{"formula": "LaYTa2O8", "sg": "C2", "xc": "HSE06", "formation enthalpy [eV per atom]": -3.37}
{"formula": "Au2TlSb", "sg": "R-3m", "xc": "BEEF-vdW", "formation enthalpy [eV per atom]": 0.00}
{"formula": "HgBaO2", "sg": "P63/mmc", "xc": "MACE-MPA-0 (machine-learned potential)", "formation enthalpy [eV per atom]": -1.74}
{"formula": "ordered AgGa0.5Al0.5O2", "sg": "P-3m1", "xc": "r2SCAN", "formation enthalpy [eV per atom]": -1.83}
{"formula": "In3Hg6Nb2Ta", "sg": "Cmmm", "xc": "PBEsol", "formation enthalpy [eV per atom]": 0.19}
{"formula": "Nb3Ti2N5", "sg": "P-6m2", "xc": "WC", "remark": "doubtful: it includes the strain energy of another functional's geometry", "formation enthalpy [eV per atom]": -1.66}
{"formula": "InGa7Se6S2", "sg": "P3m1", "xc": "optB86b-vdW", "remark": "doubtful: it includes the strain energy of another functional's geometry", "formation enthalpy [eV per atom]": -0.58}
{"formula": "Al4Sb3As", "sg": "P-43m", "xc": "PET-OMat-S+D3(BJ) (machine-learned potential)", "formation enthalpy [eV per atom]": -0.13}
{"formula": "Zn2Pb3Te5", "sg": "I-4m2", "xc": "PET-OMat-S (machine-learned potential)", "formation enthalpy [eV per atom]": -0.28}
{"formula": "Sb4BNAs4", "sg": "I-4", "xc": "SG4", "formation enthalpy [eV per atom]": 0.26}
{"formula": "NbNiPt2", "sg": "Pmmn", "xc": "optB86b-vdW", "formation enthalpy [eV per atom]": -0.62}
{"formula": "GeSbS3", "sg": "R-3", "xc": "optPBE-vdW", "remark": "doubtful: the reference from which the result counts may be unsound", "formation enthalpy [eV per atom]": -0.36}